Bi8Ba7TeCl40 in #3 by HSEsol → theoretical bandgap 1.85 eV
Sb3(AsN2)(N3)8 in P-1 by G0W0 with spin-orbit coupling → theoretical bandgap 2.96 eV
Sc3BaGeN2 in #139 by r2SCAN → theoretical bandgap 0.00 eV
InRuHf in #107 by r2SCAN → theoretical bandgap 0.00 eV
Ge4Se9 in Pca21 by HSE06+D3 → theoretical bandgap 2.22 eV
Sn8Zn8Cu15NaS32 in #81 by r²SCANh → theoretical bandgap 1.09 eV
Al2Ag2TeS3 in #5 by DD-r²SCANH with spin-orbit coupling → theoretical bandgap 3.02 eV
Ca2SiO4 in #33 by r2SCAN → theoretical bandgap 5.09 eV
Cd2MgO3 in #71 by HSE06 → theoretical bandgap 1.77 eV
Cd2SiSeF6 in I-42d by HSE06 → theoretical bandgap 3.96 eV
IrBa4O6 in #167 by r2SCAN → theoretical bandgap 0.36 eV
PbAg2O2 in #15 by r2SCAN → theoretical bandgap 1.57 eV